{"formula": "Mg2Ni3O5", "sg": "R-3m", "xc": "r²SCAN", "shear modulus μ [GPa]": 115, "modulus of elasticity [GPa]": 288}
{"formula": "MgCuGe", "sg": "P4/nmm, #129", "xc": "r²SCAN", "shear modulus μ [GPa]": 41, "modulus of elasticity [GPa]": 105}
{"formula": "full-Heusler Co2ZrSn", "xc": "r²SCAN", "shear modulus μ [GPa]": 87.4, "modulus of elasticity [GPa]": 222}
{"formula": "ordered In0.5Al1.5Te3", "sg": "Cm, #8", "xc": "r²SCAN", "shear modulus μ [GPa]": 10, "modulus of elasticity [GPa]": 24}
{"formula": "BaAs2O6", "sg": "C2/c, #15", "xc": "r²SCAN", "shear modulus μ [GPa]": 36.4, "modulus of elasticity [GPa]": 93}
{"formula": "CeB4C2", "sg": "I4/mmm, #139", "xc": "r²SCAN", "shear modulus μ [GPa]": 196, "modulus of elasticity [GPa]": 456}
{"formula": "Lu2Hf2SiS3", "sg": "P63/mmc, #194", "case": "no spin", "xc": "PBE", "shear modulus μ [GPa]": 60, "modulus of elasticity [GPa]": 152}
{"formula": "LaAg", "sg": "Cmcm, #63", "xc": "r²SCAN", "shear modulus μ [GPa]": 9, "modulus of elasticity [GPa]": 25}
{"formula": "NaZn4As3", "sg": "R-3m, #166", "xc": "r²SCAN", "shear modulus μ [GPa]": 30, "modulus of elasticity [GPa]": 74}
{"formula": "BaGdTh2As4", "sg": "Imma, #74", "xc": "r²SCAN+rVV10", "shear modulus μ [GPa]": 46, "modulus of elasticity [GPa]": 116}
{"formula": "Ta2NbN3", "sg": "P-62m, #189", "xc": "r²SCAN", "shear modulus μ [GPa]": 193, "modulus of elasticity [GPa]": 483}
{"formula": "MgPd2Sb", "sg": "Fm-3m", "xc": "r²SCAN", "shear modulus μ [GPa]": 31, "modulus of elasticity [GPa]": 85}